Au-Zn compound Au₂Zn₃ in Fdd2, 197Au Mössbauer spectroscopy by DFT-r2SCAN => gold quadrupole splitting Δ -0.84 mm/s, main component V_zz of the EFG tensor at Au -7.89 ×10²¹ V/m², asymmetry parameter of the electric field gradient at Au 0.15
barium gold arsenide (BaAuAs₂) in Cmcm, 197Au Mössbauer spectroscopy by r2SCAN+rVV10 => gold quadrupole splitting Δ -0.40 mm/s, main component V_zz of the EFG tensor at Au -3.79 ×10²¹ V/m², asymmetry parameter of the electric field gradient at Au 0.22